Simulation summary

rhombohedral SnSb2Te4 [R-3m, rhombohedral], free-standing 2D crystal, 2-layer stack by HSE06 => calculated bandgap energy 0.58 eV